DFT results

r2SCAN+U run on FeAl₂CrO₆ [R3, #146] finished: maximum local magnetic moment = 3.93 μB, saturation magnetic polarisation J_s = 0.25 T, FM stabilisation energy against the most favourable competing order = -87 meV per magnetic atom
DFT (PBE) run on CsCrO₃Cl [R3m, #160] finished: E_form = -1.77 eV/atom